First-principles data

PBEsol predicts that TaSbO5 in Pm (-4.5% biaxial strain in the (001) plane) has an energy difference ΔE with respect to the unstrained lattice of 56.24 meV atom⁻¹ and a mean in-plane stress σ<sub>∥</sub> (positive = tensile) of -12.08 GPa.
PBE gives GaAlN2 in P3m1 (+0.5% biaxial strain in the (0001) plane) (remark: doubtful: it includes the strain energy of another functional's geometry) an energy difference ΔE with respect to the unstrained lattice of -2.022 meV atom⁻¹.
PBEsol gives HfGe<sub>4</sub>SiN<sub>8</sub> in R3m (+1.6% biaxial strain in (10-10), no Poisson relaxation) an energy difference ΔE with respect to the unstrained lattice of 8.649 meV atom⁻¹ and a mean in-plane stress σ<sub>∥</sub> (positive = tensile) of 8.264 GPa.
PBEsol predicts that LaAlO<sub>3</sub> in Imma ((001) in-plane biaxial strain of +3.6%) has an energy difference ΔE with respect to the unstrained lattice of 33.05 meV atom⁻¹ and a mean in-plane stress σ<sub>∥</sub> (positive = tensile) of 13.00 GPa.
PBE gives Pb2Sn4S3Se3 in P2/m (-1.6% biaxial strain in the (001) plane) an energy difference ΔE with respect to the unstrained lattice of 3.582 meV atom⁻¹ and a mean in-plane stress σ<sub>∥</sub> (positive = tensile) of -1.323 GPa.
MACE-MPA-0 (machine-learned potential) gives MnCoPd2 in Pmmm (+1% uniaxial strain along [001]) an energy difference ΔE with respect to the unstrained lattice of 0.707 meV atom⁻¹ and a uniaxial stress σ (positive in tension) of 1.547 GPa.
rev-vdW-DF2 predicts that Ge<sub>2</sub>As<sub>2</sub>Te<sub>5</sub> in P-3m1 (uniaxial strain ε = -0.5% along [11-20]) has an energy difference ΔE with respect to the unstrained lattice of 0.168 meV atom⁻¹ and a uniaxial stress σ (positive in tension) of -0.392 GPa.
PET-OMAD-S (machine-learned potential) gives ordered CdS<sub>0.875</sub>Se<sub>0.125</sub> in P3m1 (+4.5% strain along the [1-100] axis, no transverse cell relaxation) an energy difference ΔE with respect to the unstrained lattice of 12.79 meV atom⁻¹ and a uniaxial stress σ (positive in tension) of 3.560 GPa.
r2SCAN predicts that CSi<sub>7</sub> in Amm2 ((100) in-plane biaxial strain of +2.4%) (remark: doubtful) has an energy difference ΔE with respect to the unstrained lattice of 15.59 meV atom⁻¹.
PBEsol gives YSc<sub>2</sub>In<sub>2</sub>N<sub>5</sub> in R3m (+2% biaxial strain in (0001), no Poisson relaxation) an energy difference ΔE with respect to the unstrained lattice of 13.68 meV atom⁻¹ and a mean in-plane stress σ<sub>∥</sub> (positive = tensile) of 8.695 GPa.
r2SCAN gives In2AlAs2Sb in P3m1 (-0.8% biaxial strain in the (0001) plane) an energy difference ΔE with respect to the unstrained lattice of 1.375 meV atom⁻¹ and a mean in-plane stress σ<sub>∥</sub> (positive = tensile) of -0.956 GPa.
PBEsol gives WS<sub>2</sub> in P6<sub>3</sub>/mmc (uniaxial strain ε = +3% along [11-20]) (remark: doubtful: it includes the strain energy of another functional's geometry) an energy difference ΔE with respect to the unstrained lattice of 12.39 meV atom⁻¹.